Computed values

A Sc_{Hf} center in HfSiO4 in I41/amd, No. 141 (charge -1, atom: Hf with 8 O at 2.07 to 2.29 Å, 3.6 Å from the defect) was studied in HSE06 ΔSCF on r2SCAN geometries (remark: such values missed their lab check, which had only other elements; the frozen core may make Hf's shifts 10 to 20% too large), where its ΔEB(Hf 4f) relative to the perfect crystal equals -0.37 eV. Within r2SCAN ΔSCF on HSE06 geometries, a Hf atom (bonded to 5 O at 1.93 to 2.13 Å; 2.1 Å from the defect's centre; 1.5 Å into the amorphous HfO2 from the interface) at an O vacancy (charge 0; 0.5 Å into the amorphous In3GaZn2O8 from the interface) in a stack of all-amorphous HfO2-on-In3GaZn2O8 stack (remark: atoms' shifts narrowly missed their lab check; one small model of the interface; the frozen core made Hf's shifts 21% too large in test molecules) is found to have a Hf 4f core-level shift relative to the same atom in the defect-free structure of 0.07 eV. Within r2SCAN ΔSCF, Hf on Si's site next to a vacancy of N in beta-Si3N4 in P63/m (charge -1, on the N site with 3 Si at 1.73 Å, atom: Hf with 4 N at 2.05 to 2.79 Å and 2 Si at 2.55 to 2.63 Å, part of the defect) (remark: such values missed their lab check, which had only other elements; the frozen core may make Hf's shifts 10 to 20% too large) is found to have a ΔEB(Hf 4f) relative to Hf_Si (q = 0) of -1.35 eV, an initial-state Hf 4f binding-energy shift with respect to the Hf_Si defect with charge 0 of -0.98 eV and a final-state relaxation contribution to the Hf 4f BE shift (reference: Hf on the Si sublattice at charge 0) of -0.37 eV.